A Fe interstitial in diamond (C) (q = +1, 1 unpaired spin, defect density 1e20 cm⁻³, without phonon-carrier scattering) was studied in HSE06 (partly with r2SCAN force constants) + T-matrix and Boltzmann transport (remark: the same calculation in r2SCAN missed its lab check on dopants that give free carriers; leaves out scattering by the defect's spin or reorientation; from a small supercell, whose images affect the defect strongly), where its κ_lat(200 K) equals 638 W m-1 K-1, its κ_lat(400 K) equals 342 W m-1 K-1 and its κ_lat(600 K) equals 316 W m-1 K-1.
CH3CH(CH3)NCHC(a) → CH3C(CH3)NCHC(a) + H(a) on the Si-terminated (111) face of NiSi2 was studied in rev-vdW-DF2 (remark: this method missed its lab check), where its activation energy (E_a) relative to the adsorbed reactant state equals 1.31 eV.
CH2NH* → CH2* + NH* on the Si-terminated ZrSi2(021) surface (c < a < b) was studied in rev-vdW-DF2, where its breaking C-N bond distance at the TS equals 1.75 Å, its magnitude of the imaginary frequency at the transition state in the rigid-slab approximation equals 394 cm-1, its q_Bader(ads) at the TS equals -1.42 e and its ZPE(TS) − ZPE(reactant state) equals -0.10 eV.
Ti substituting for Sc at the Σ5 (210)[001] symmetric tilt grain boundary in L12 Al3Sc (0.89 solute atoms/nm²) was studied in r2SCAN + Landauer transport (remark: this method missed its lab check on pure metals' clean boundaries; may not be converged), where its change in specific resistance relative to the clean grain boundary equals 0.020 fΩ m², its RA equals 1.55 fΩ m², its mean electron reflectance equals 47.2 % and its area-normalized Landauer conductance equals 0.3040 ×10¹⁵ S/m².
a single Mo adatom on Ta(110) covered by one pseudomorphic W layer was studied in r2SCAN+rVV10 (remark: the added element's arrangement is assumed), where its nearest W neighbor distance in the transition-state geometry of the most favorable hop equals 2.37 Å, its height above the topmost atom of the clean surface at the saddle point of the lowest-barrier hop equals 1.81 Å, its atoms-in-molecules (AIM) charge at the saddle point of the minimum-barrier hop equals -0.05 e and its magnitude of the Hirshfeld atomic spin population N↑ − N↓ of the adatom at the easiest hop's saddle point equals 0.00 μB.
Within r2SCAN with HSE06 band edges, a N-for-O substitution in MgAl2O4 spinel (under the most favourable growth conditions for the dopant, Δμ_N = -1.03 eV and Δμ_O = -4.13 eV relative to the elemental phases) (remark: an unsure finite-size correction; not checked against measurements) is found to have a formation energy E_f of the defect with charge +5 for a Fermi level at the top of the valence band of -0.58 eV, a formation energy E_f of the defect with charge +4 for a Fermi level at the top of the valence band of -1.11 eV and a formation energy E_f of the defect with charge +3 for a Fermi level at the top of the valence band of -0.48 eV.
Within DLPNO-CCSD(T)/CBS//B3LYP-D4 plus ωB97M-V/SMD solvation, the aqueous cleavage of the Si-N bond of Si(CH3)(OH)2-NHSiH3 (a cluster model of SiCN) by water (3 further explicit waters, in pure water, associative path) (remark: this method missed its lab check; in ωB97M-V/SMD it lies below a neighboring minimum, so is no barrier from that side) is found to have a G_rel of the Si–O bond-forming, H-transfer transition state TS1 (25 °C, zero at separated reactants) of 107.4 kJ/mol and a free energy of the second transition state (Si–N bond breaking and 2 hydrogen transfers) with respect to the isolated reactants at 25 °C of 108.0 kJ/mol.
An In atom (bonded to 6 O at 2.01 to 2.39 Å) in amorphous mixed oxide of indium, gallium and zinc in the atomic proportions 1:4:1 (quenched structure 1, no defects) was studied in LAK on r2SCAN geometries (remark: such values missed their lab check, which had only other elements; a learned potential made the glass), where its ¹¹⁵In quadrupolar coupling constant C_Q equals -325 MHz.
Within scalar-relativistic r2SCAN, an isolated O⁰–Ne⁰ atom pair (best candidate found for the electronic ground state) is found to have an energy of the second-lowest electron configuration found relative to the lowest at r = 0.2 Å of 0.69 eV, an energy of the second-lowest electron configuration found relative to the lowest at r = 0.25 Å of 0.47 eV, an energy of the second-lowest electron configuration found relative to the lowest at r = 0.3 Å of 0.54 eV, an energy of the second-lowest electron configuration found relative to the lowest at r = 0.35 Å of 0.46 eV, an energy of the second-lowest electron configuration found relative to the lowest at r = 0.4 Å of 0.02 eV and an energy of the second-lowest electron configuration found relative to the lowest at r = 0.6 Å of 0.07 eV.
A Na interstitial in ZrO2 (P4_2/nmc) was studied in r2SCAN, where its nearest-neighbour Na–O distance, charge state 0 equals 2.17 Å.
Within r2SCAN-D4//ωB97X-D3(BJ), the gas-phase reaction Si(CH3)2(N(CH3)2)2 + cyclo[NHSiH2NHSiH2] → Si(CH3)2(N(CH3)2)(cyclo[NSiH2NHSiH2]) + HN(CH3)2 (second reactant: a molecular model of a silazane ring of two Si; surface modeled: silicon nitride) (remark: not checked against measurements; a structure keeps a stray imaginary mode) is found to have a 298 K activation enthalpy for the singlet channel measured from the separated-reactant asymptote of 106.4 kJ/mol.
Mn at the coincidence interface of Mo(110) with β-Si3N4(0001) (one solute atom per 1.05 nm², matched at 15:2 surface cells, rotated by 19.5°, Si3N4 strained by 3.6% and 1.5%) was studied in RPBE (remark: not checked against measurements; an idealized interface, with no sites tried inside the Si3N4), where its E_seg,min (from a bulk Mo substitutional site, negative if bound) equals -0.64 eV.
the gas-phase dissociative electron attachment e⁻ + InH2(SiMe3) → InH(SiMe3)⁻ + H was studied in PBE0-D3(BJ)//ωB97X-D3(BJ) (remark: not checked against measurements), where its thermochemical reaction threshold ΔE(0 K) equals 1.51 eV.
The reaction F(g) → F(surface) on bare buckled-dimer Si(100), p(2×2) cell, following fluorine adsorption to 8.5 × 10¹⁴ cm⁻² (1.18 nm² surface cell) was studied in HSE06//r2SCAN+rVV10 (remark: r2SCAN+rVV10 missed its lab check on metals; a rebuilt layer, which a real surface needn't reach), where its average reaction energy from zero to this coverage equals -5.41 eV.
the gas-phase dissociation SnFCl2 → SnCl2 + F was studied in B2GP-PLYP-D3(BJ)//ωB97X-D3(BJ) (remark: not checked against measurements), where its 0 K bond dissociation energy equals 2.77 eV.
Within r2SCAN with HSE06 band edges, a vanadium-for-Al substitution in AlN (chemical potentials referenced to the elemental phases) (remark: not checked against measurements) is found to have a defect formation energy E^f for a mid-gap Fermi level of 2.07 eV and a q minimizing the formation energy E_f(q) at E_F = E_g/2 above the VBM of 0.00 e.
Within ωB97M-V/SMD//B3LYP-D4, OH⁻-mediated Si–N bond breaking in the Si(NH2)(OH)2-N(SiH3)2 cluster model of silicon nitride in water (extra explicit waters: 3, etchant: 1 M, mechanism: associative) (remark: this method missed its lab check; ωB97M-V's Si-N barriers are far below those from measured etch rates) is found to have a ΔG‡(25 °C, largest rise from reactants or any earlier minimum) of 49.7 kJ/mol, a decadic logarithm of the Eyring–Polanyi rate per bond in s⁻¹ at 25 °C with etchant at 1 mol dm⁻³ of 4.1 and a log10 k_Eyring (second order, per bond, k in L mol⁻¹ s⁻¹, dilute limit, 25 °C) of 4.9.
Ca on W's site in 2H-WS2 (P63/mmc) was studied in DD-RSH-CAM, where its most positive stable charge state equals 0.00 e and its lower limit of the stable charge states equals -2 e.
Within RPBE ΔSCF on r2SCAN+rVV10 geometries, a C atom (in C5H5; bonded to H and 2 C, and to Pt of the surface; one of 5 alike) of the adsorbed product of the step RuCp2 → Ru(C5H5)* + C5H5* on bare (111)-oriented platinum surface (coverage 0.94 × 10¹⁴ cm⁻²) (remark: not checked against measurements; the program warned about the relaxation's electronic state; the product may have lower forms) is found to have a ΔBE(C 1s) vs. C bonded to H, 2 C and Ru in RuCp2(g) after adding Φ of the adsorbate-free surface of -0.13 eV.
wurtzite-type Al0.75Sc0.25N with charge-balanced vacancy concentrations of 4.17% on the cation sublattice and 4.17% on the N sublattice (cell and ions relaxed to zero stress, single Al34Sc12N46 SQS cell) was studied in r2SCAN+rVV10, where its volume per cation equals 22.52 Å^3, its c/a ratio equals 1.520 and its mean wurtzite internal parameter u equals 0.4134.
Within r2SCAN, an O vacancy holding one H in amorphous InGaZnO4 (cooled at 270 K/ps) (remark: a learned potential made the glass; not checked against measurements; the RPA puts such levels lower in energy; leaves out sites that trap nothing; some of its traps are shallow in r2SCAN, and may ionise in a larger cell) is found to have a transition energy E(+1/-1), standard deviation over sites of 0.38 eV and a standard deviation over sites of the transition level ε(+1/-1), including any exothermic hop at each charge of 0.34 eV.
the aqueous half-reaction [RuF3(OH)(H2O)2] + H⁺ + e⁻ ⇌ [RuF3(H2O)3] was studied in PBE0-D3(BJ)/SMD//B3LYP-D4 with no outer waters (remark: the same calculation in ωB97M-V/SMD missed its lab check; the method's mean absolute error on like measurements is 0.38 V), where its standard reduction potential on the SHE scale equals 0.61 V.
A Ga atom (neighbours O at 1.81, 1.85, 1.86 and 1.87 Å; nearest metal Zn at 2.75 Å; 4.11 Å from the defect) at an O vacancy (charge +1; the missing O was bonded to 1 Ga and 3 Zn; nearest metals Ga at 1.6 Å, Zn at 2.0 Å, Zn at 2.2 Å, Zn at 2.3 Å and Zn at 3.2 Å) in amorphous gallium-zinc oxide (1:2 Ga:Zn) was studied in LAK on r2SCAN geometries (remark: a learned potential made the glass; this form is never the stable one in HSE06), where its site-projected s spin magnetisation (PAW sphere) equals 0.002 electrons, its p-orbital spin population in the atom's PAW sphere equals 0.003 electrons and its on-site d spin population (PAW sphere) equals 0.001 electrons.
Within r2SCAN+rVV10, zinc blende Ga0.75Sc0.25N with compensating vacancies on 2.08% of the cation sites and compensating vacancies on 2.08% of the N sites (stress-free, one quasi-random Ga35Sc12N47 cell) is found to have an a-axis lattice parameter of 4.599 Å.
Within r2SCAN+rVV10, polar orthorhombic (Pca21) HfO2 with La on 3.12% of the cation sites, Al on 3.12% of the cation sites and compensating vacancies on 1.56% of the O sites (stress-free, one quasi-random Hf30LaAlO63 cell, uniform polarization reversal through the tetragonal structure) (remark: the tetragonal structure is distorted) is found to have a volume per cation at the transition state of 33.39 Å^3 and a computed VBM–CBM gap (at the transition state) of 4.32 eV.
Within r2SCAN, an In atom (bonded to 5 O; to 6 O without the defect; 3.22 Å from the defect) at interstitial H (charge -1; as a hydroxyl; nearest metals In at 2.7 Å, In at 2.9 Å, In at 2.9 Å, In at 3.0 Å and In at 3.2 Å) in In2O3 with an amorphous structure (remark: not checked against measurements; a learned potential made the glass; the structure isn't a minimum in HSE06; it may ionize in a larger cell; metals trap two of the electrons, and in HSE06 such forms are almost never as stable as charge +1; includes a lasting rearrangement of the glass; without the cell's charged background, about 0.2 eV higher per unit of positive charge; with the core hole its sign may differ) is found to have a ΔE_B(In 1s, initial state) with respect to the pristine-film In average of -0.10 eV and an initial-state In 1s core-level binding energy shift relative to the same atom in the defect-free structure of -0.35 eV.
An O atom (bonded to 2 In and 1 Ga; 3.92 Å from the defect) at interstitial H (charge +1; as a hydroxyl; nearest metals Zn at 2.2 Å, Ga at 2.4 Å, In at 2.5 Å, In at 2.8 Å and In at 2.9 Å) in amorphous mixed oxide of indium, gallium and zinc in the atomic proportions 5:1:3 was studied in HSE06 on r2SCAN geometries (remark: such values missed their lab check; a learned potential made the glass; the sign means little, as η is near 1), where its ¹⁷O quadrupole coupling C_Q (eQV_zz/h) equals 3.85 MHz.
the O-site N dopant in amorphous InGaZnO (In/Ga/Zn = 5/1/6) (at an O position whose bonds measured 1.90 and 1.93 Å to Zn and 2.09 Å to In before the defect was introduced) was studied in HSE06 (remark: a learned potential made the glass; not checked against measurements, and a related check on crystals missed; a single hole may be bound too weakly; one site in one model), where its effective correlation energy U equals 0.26 eV.
Within binary-encounter-Bethe (BEB) theory on Hartree-Fock orbitals with an ωB97M-V threshold, gaseous Hf(NH2)(NMe2)3 (name: amidotris(dimethylamido)hafnium) (remark: not checked against measurements; Hartree-Fock's electronic state may differ from DFT's) is found to have a maximum total electron-impact ionization cross section of 30.2 Å² and an electron ionization (EI) cross-section peak energy of 76 eV.
Within LDA, a 5-layer WSe2 film in the AbA/BcB/CaC/AbA/BcB configuration (anion positions in capital letters, lowest atomic plane first) (remark: not checked against measurements) is found to have an E_VBM − E_vac (top side) of -5.162 eV and a conduction band edge with respect to the vacuum level above the slab of -4.239 eV.
The etch step *WF4 + *F → WF5(g) (the W is an adatom, and takes F from the terrace) on W(110) with 8.0 F per nm² on its terrace (1.13 nm² cell) was studied in rev-vdW-DF2//r2SCAN+rVV10 (remark: not checked against measurements), where its reaction energy to the adsorbed products, before desorption equals 0.63 eV.
Within r2SCAN, a complex of a B-for-Si substitution and a C-for-O substitution in quartz (SiO2) (P3_221) (lowest-energy configuration for each charge state) (remark: the supercell may bias an open shell's anisotropy; not checked against measurements) is found to have a lowest eigenvalue of the elastic dipole tensor in charge state -1, with the Fermi level at the VBM (positive for lattice expansion) of -3.0 eV, an intermediate principal double-force moment of the defect (elastic dipole, positive = expansive), charge -1, Fermi level at the top of the valence band of -1.6 eV and a P_1 in the -1 charge state for E_F = E_v (elastic dipole principal values ordered P_1 ≥ P_2 ≥ P_3, positive for dilatation of the crystal) of 3.2 eV.